{"compound": "HfTiSe2Te2", "space_group": "P-3m1", "method": "rMS-RPBEl", "theoretical bandgap energy [eV]": 0.00}
{"compound": "Ba2IrPtO6", "space_group": "Fm-3m", "method": "BLYP", "E_f [eV per atom]": -1.61}
{"compound": "cesium hexafluorotantalate", "space_group": "R-3m", "method": "DD-r²SCANH", "lowest photon energy hν with α ≥ 10 μm⁻¹ [eV]": 12.67, "optical reflectivity at a wavelength of 589 nm [%]": 2.595, "index of refraction at 589 nm": 1.384, "imaginary part of the refractive index at 589 nm": 0.000, "index of refraction at 193 nm": 1.428, "imaginary part of the refractive index at 193 nm": 0.000}
{"compound": "CuPd2In2", "space_group": "P-3m1", "method": "DFT-r2SCAN", "cell volume per atom [Å^3/atom]": 18.2}
{"compound": "Ag2SiSeTe2", "space_group": "Cmc21", "system": "-1.6% biaxial strain in the (100) plane", "method": "DFT-PBEsol", "cell volume per atom [Å^3/atom]": 27.1}
{"compound": "CrAlF6", "space_group": "R-3", "method": "PBEsol+SOC", "magnetic moment [μB per atom]": 0.38}
{"compound": "CuCo2CrO4", "space_group": "C2/m", "system": "(001) in-plane biaxial strain of +1.6%", "method": "DFT-PBEsol", "magnetic moment [μB per atom]": 0.53}
{"compound": "sulfur dioxide", "space_group": "I41/amd", "method": "RPA@r²SCAN", "E_f [eV per atom]": 0.25}